First-principles data

* CrB-type manganese monoboride: DFT (r2SCAN) work of adhesion at the interface with Cu(001) calculated with the r2SCAN functional 2.81 J/m², r2SCAN interface energy with Cu(001) 1.33 J/m², adhesion-to-cohesion ratio for contact with copper (001) at the r²SCAN level 0.81